Simulation summary

r2SCAN meta-GGA predicts that Pd substituting for Al in MoSi2-type Au2Al in I4/mmm (1 in 9) has a substitution energy of 0.6 eV.
r2SCAN meta-GGA predicts that the (110) tetragonal Mg2NiAg surface in #123 (d_slab = 10.8 Å) has a N(E) within ~0.2 eV of EF of 0.450 states/eV per atom.
DFT-LDA predicts that a 2D slab of orthorhombic SiAs2 in #55 (1 monolayer) has a VBM depth below vacuum of 5.3 eV.
HSE06 hybrid DFT predicts that orthorhombic MgV2O5 in #63 (remark: doubtful) has a hole conductivity effective mass (directional harmonic mean) of 5.355 m0.
r2SCAN+D3(BJ)-ATM predicts that the (001) monoclinic Ta10W surface in #12 (d_slab = 18.5 Å) (remark: doubtful: it includes the strain energy of another functional's geometry) has a surface energy per unit area of 3.2 J/m².
r2SCAN meta-GGA gives a neutral O vacancy (next to 3 Cr and 2 Mg) in MgCr2O4 in Cmcm (42-atom cell) (remark: not the ground state) a total magnetic moment per cell of 36 μ_B and a largest single-site spin moment (m_max) of 2.571 μ_B.
r2SCAN+D3(BJ) predicts that monoclinic HfZr2S2Se4 in #8 has an a-axis lattice constant of 13.80 Å, a b lattice parameter of 3.734 Å, a lattice parameter c of 8.884 Å, a mass density of 5.574 g/cm^3, an average distance from each atom to its closest neighbor of 2.606 Å and a β angle of the conventional unit cell of 105.3 degrees.
r2SCAN meta-GGA gives a neutral Cl vacancy (site 1 of 3) in triclinic KMnCl3 in #2 (30-atom supercell) a total magnetic moment per cell of 1 μ_B and a largest single-site spin moment (m_max) of 4.388 μ_B.
GGA-PBEsol gives the (11-20) surface of KTe in P63/mmc (8.3 Å film) a surface energy per unit area of 0.3 J/m².
r2SCAN meta-GGA predicts that rhombohedral CdHgS2 in #166 has a theoretical band-gap energy of 1.1 eV.
HSE06 hybrid DFT predicts that orthorhombic EuAuZn2Ge in #42 has a N(E) within ~0.4 eV of EF of 0.285 states/eV per atom, a DOS spin polarization near EF of 2.51 % and a largest single-site spin moment (m_max) of 6.967 μ_B.
LDA (VWN) gives orthorhombic Ni3CuAl4 in #47 a N(E) within ~0.4 eV of EF of 0.333 states/eV per atom.
HISS+SOC gives the (100) surface of Nb2Au in P4/nmm (5.0 Å film) (remark: doubtful: it includes the strain energy of another functional's geometry) a surface energy per unit area of 2.3 J/m².
r2SCAN meta-GGA gives neutral interstitial N in tetragonal Pt4Cu3Sn in #139 (32-atom supercell) a maximum displacement of a host atom from its unrelaxed position of 0.355 Å.
HISS+SOC predicts that the (001) surface of Pb2HgS3 in C2/m (12.0 Å film) has a VBM depth below vacuum of 5.2 eV.
r2SCAN+SOC predicts that a neutral S vacancy (next to 2 Mo and 1 W) in monoclinic WMoSTe3 in #6 (relative to the pure elements, supercell of 24 atoms) (remark: doubtful: it includes the strain energy of another functional's geometry) has a ΔEf of 3.7 eV.
r2SCAN+rVV10 predicts that a neutral N vacancy (site 3 of 3) in PbN3Cl in P21/m (40-atom cell, from the pure elements) has a ΔEf of 0.3 eV.
r2SCAN meta-GGA predicts that rhombohedral Ca2Pd3Bi in #166 has an a-axis lattice constant of 5.688 Å and a lattice parameter c of 13.57 Å.
HSE06 hybrid DFT gives the (110) tetragonal RhNi4 surface in #87 (d_slab = 7.9 Å) (remark: doubtful) an E_vac − EF of 4.2 eV.
OFR2 gives Bi incorporated on the Ge sublattice in rhombohedral Zn2GeO4 (1 out of 6) a total magnetic moment per cell of 1 μ_B and a largest single-site spin moment (m_max) of 0.258 μ_B.
optB88-vdW predicts that tetragonal UCuP2 in #139 has a N(E) within ~0.4 eV of EF of 1.331 states/eV per atom, a DOS spin polarization near EF of 68.14 % and a largest single-site spin moment (m_max) of 1.867 μ_B.
DFT-LDA gives rhombohedral Cs4BeAs2 in #166 a hole conductivity effective mass (directional harmonic mean) of 0.944 m0, a modulus of rigidity (Hill average) of 6.95 GPa, a VRH-averaged elastic modulus E of 18.32 GPa, a C11 of 27.90 GPa, a C12 of 14.36 GPa and a C13 of 7.34 GPa.
MACE-MPA-0 (machine-learned potential) predicts that triclinic Mg3Mn2SnBr18 in #2 has an isotropic aggregate VS of 1.647 km/s and an elastic-constant Debye temperature TD of 177.5 K.
GGA-PBEsol predicts that Ti incorporated on the In sublattice in CsCl-type PdIn (1 out of 16) has a N(E) within ~0.4 eV of EF of 0.456 states/eV per atom.